Simulation summary

When Nb(CH3)3Cl2 adsorbed on the Si-terminated NbSi2(10-12) surface precovered with 13.7 Si atoms/nm² (lateral cell area: 1.53 nm²) is calculated with rev-vdW-DF2 (remark: an adsorbed state may be short-lived; a ligand has nearly left the adsorbed molecule; the layer has a lower arrangement that the search missed), the shortest bond from adsorbate Nb to surface Si is 2.72 Å, the shortest bond from adsorbate Cl to surface Si is 2.26 Å, the longest Nb-C bond length within the adsorbate is 2.18 Å and the longest Nb-Cl bond length within the adsorbate is 2.82 Å.